First-principles data

Crystal, Symmetry, System, Theory, V/N [Å^3/atom]
Hf4Ni4BiSb3, P21/m, -, r2SCAN+D3(BJ), 20.8
Sc3HfAg4, #123, -, r²SCAN, 19.8
LaScRh2Te2, #115, -, PBEsol, 22.5
Zn2GaAl, C2/m, +1.2% biaxial strain in the (001) plane, PET-MAD-S 1.6 (machine-learned potential), 15.6
InMnOSe, #129, -, PBEsol, 19.9
Cd5Pb2Se7, #160, -, PET-MAD-S 1.6 (machine-learned potential), 31.5
MoWIr6Ge8, #146, at 16 GPa, SevenNet-l3i5 (machine-learned potential), 14.0
BaPdCuGa, #160, -, HSE06, 23.8
Na3Nb2S11, #15, -, PBEsol, 23.7
Sc2S2Se, #166, -, r2SCAN+D3(BJ), 22.3
Pd3Au2In2, #12, -, BEEF-vdW, 18.1
Nb2Cu, P63/mmc, at 10 GPa, PBEsol, 14.8